Simulation summary

Within optB88-vdW//PBE0-D3(BJ), the gas-phase reaction Al(hfac)(CH3)2 → Al(hfac)(CH2) + CH4 (hfac: hexafluoroacetylacetonate) (remark: not checked against measurements; a ground state's spin is unsure) is found to have a 298 K enthalpy of reaction of 227.0 kJ/mol.